First-principles data

PBEsol predicts that the (11-20) surface of Ni2In2Ga in P-3m1 (no spin) has a work function Φ of 4.52 eV.

r2SCAN gives rhombohedral Li2Mo3Se4 in R-3 a G-modulus of 35 GPa and a Young's modulus of 88 GPa.

r2SCAN gives trigonal La8Ti7SnRuSb7O48 in P312 a heat of formation of -2.75 eV/atom.

r²SCAN+rVV10 gives trigonal Mg3W4Se4S4Cl6 in P3 a heat of formation of -1.37 eV/atom.

r2SCAN gives monoclinic Al2W3N6 in Cm a heat of formation of -0.74 eV/atom.

r2SCAN gives monoclinic Ti3NiSi3 in C2/m a G-modulus of 83 GPa and a Young's modulus of 214 GPa.

r2SCAN predicts that a dilute O solute in Hf4TiC5 in I4/m has a ΔH_sol(O on C site) of -5.63 eV, a solution energy of O on the C site at saturation of -0.34 eV and a volume change per O atom substituting for C of -0.4 Å3.

r²SCAN+D4 gives rhombohedral Li14Pt5B10C10 in R-3m a ρ of 6.21 g/cm³, an energy relative to competing phases of 12 meV/atom and a total DOS at the Fermi energy of 0.08 per eV per atom.

r2SCAN predicts that IrGaSn2 in Cmce has a magnetization M of 0.00 μB/atom.

r2SCAN gives trigonal Zr7Sb2N6 in P-3m1 a ρ of 7.06 g/cm³, an energy relative to competing phases of 81 meV/atom, a cohesion energy of 6.52 eV/atom and a total DOS at the Fermi energy of 0.32 per eV per atom.

r²SCAN+rVV10 gives tetragonal Ba3PbO5 in P4/ncc a heat of formation of -2.33 eV/atom.

r²SCANh gives triclinic Sr23CePoTe7O48 in P1 a magnetization M of 0.00 μB/atom.

r²SCAN+rVV10 predicts that RuOs2Te6 in Pbca has an incompressibility of 138 GPa.

HSEsol gives monoclinic Li8HgSn11Br32 in C2/m a calculated energy band gap of 2.77 eV.

r²SCAN+rVV10 gives Cu2Cd2Zn5GeS10 in C2 a G-modulus of 30 GPa and a Young's modulus of 79 GPa.

r2SCAN predicts that liebenbergite (nickel orthosilicate) has a heat of formation of -1.96 eV/atom. Measurements on Ni2SiO4 (Pnma) find a formation enthalpy of -1396.5 kJ/mol (olivine, 298 K).